{"formula": "delafossite CuGaO2", "sg": "R-3m", "xc": "GGA-PBEsol", "shear modulus (Hill average) [GPa]": 61.77, "Young's modulus (Hill average) [GPa]": 164.9, "elastic constant C11 [GPa]": 242.8, "elastic constant C12 [GPa]": 86.74, "elastic constant C13 [GPa]": 107.0}
{"formula": "SrHOI", "sg": "P6₃mc", "case": "at 6 GPa", "xc": "GGA-PBEsol", "volume [Å³/atom]": 19.2}